Computed values

crystal  space group  method  remark  result
NbI5  P-1  rev-vdW-DF2  not checked against measurements; has imaginary modes  enthalpy of formation at 298 K from solid Nb and I2 gas at 1 bar (harmonic approximation) -0.754 eV per atom
VCl₃  #148  rev-vdW-DF2  not checked against measurements; has imaginary modes; open d shells are described poorly without a U  enthalpy of formation at 298 K from solid V and Cl₂ gas at 1 bar (harmonic approximation) -1.406 eV per atom
o-Zr₃N₄  -  r2SCAN+rVV10//rev-vdW-DF2  not checked against measurements  enthalpy of formation at 298 K from solid Zr and N₂ gas at 1 bar (harmonic approximation) -1.883 eV per atom
Cu₃Al  #59  RPBE//rev-vdW-DF2  -  formation enthalpy at 298 K including harmonic vibrational contributions -0.186 eV per atom
Co₃Si  #194  optB88-vdW//rev-vdW-DF2  -  formation enthalpy at 298 K including harmonic vibrational contributions -0.209 eV per atom
Ir₄Si₅  #11  RPBE//rev-vdW-DF2  -  formation enthalpy at 298 K including harmonic vibrational contributions -0.650 eV per atom
Rh2P  Fm-3m  r2SCAN+rVV10//rev-vdW-DF2  not checked against measurements  harmonic formation enthalpy at 298 K relative to solid Rh and black P -0.836 eV per atom
W5Si3  I4/mcm  RPBE//rev-vdW-DF2  -  formation enthalpy at 298 K including harmonic vibrational contributions -0.148 eV per atom
NiBr₂  #166  optB88-vdW//rev-vdW-DF2  not checked against measurements; open d shells are described poorly without a U  enthalpy of formation at 298 K from solid Ni and Br₂ gas at 1 bar (harmonic approximation) -0.659 eV per atom
Ti₃B₄  #71  rev-vdW-DF2  not checked against measurements  formation enthalpy at 298 K including harmonic vibrational contributions -0.966 eV per atom
A15 Nb₃Al  #223  RPBE//rev-vdW-DF2  -  formation enthalpy at 298 K including harmonic vibrational contributions -0.188 eV per atom
Nb5P3  Pnma  optB88-vdW//rev-vdW-DF2  not checked against measurements  harmonic formation enthalpy at 298 K relative to solid Nb and black P -0.863 eV per atom